DFT results

4H-SiC, vanadium atom occupying a silicon lattice site, 4H polytype, charge -1, spin 1, on the quasi-cubic site of Si, about C3v symmetry, nucleus: C with 4 Si at 1.90 to 1.91 Å, 3.06 Å from the atom with the most spin / r2SCAN on HSE06 geometries (remark: in a test radical the isotropic part was over 25% off the all-electron value) / isotropic ¹³C hyperfine coupling constant: -0.97 MHz / b(¹³C) (where A∥ = a + 2b): 0.67 MHz
C in Fd-3m, Ge on C's site next to a vacancy of C, charge -1, spin 1/2, about C2h symmetry, nucleus: C with 4 C at 1.53 to 1.55 Å, 2.44 Å from the atom with the most spin, mean of 4 alike / r2SCAN on HSE06 geometries (remark: in a test radical the isotropic part was over 25% off the all-electron value) / isotropic ¹³C hyperfine coupling constant: 7.93 MHz / b(¹³C) (where A∥ = a + 2b): 1.96 MHz